Computed values

Na2Fe2OSe2 in I4/mmm, no. 139, (100) facet, 10.0 Å thick film by r2SCAN meta-GGA => electron work function 3.58 eV
NiSn, (11-20)-oriented film, ca. 14 Å thick by HSE06 hybrid DFT => electron work function 4.52 eV
Ag2Cu5 in I4/mmm, no. 139, (100) facet, 6.9 Å thick film by HSE06 hybrid DFT => electron work function 4.08 eV
ThSe (thorium monoselenide) in Pm-3m, no. 221, (110) facet, 10.2 Å thick film by HSE06 hybrid DFT => electron work function 2.23 eV
YSc2Sb3 in I4/mmm, (100) surface, 8.4 Å film by DFT (PBEsol) => electron work function 4.09 eV
Nb2Ru in I4/mmm, no. 139, (001) facet, 14.4 Å thick film by HSE06 hybrid DFT => electron work function 4.15 eV
SrLaIn in P63/mmc, (10-10) surface, 9.7 Å film by DFT (PBEsol) => electron work function 3.25 eV
Sc2FeAl4Ge2 in I4/mmm, no. 139, (100) facet, 6.0 Å thick film by DFT (PBEsol) => electron work function 4.29 eV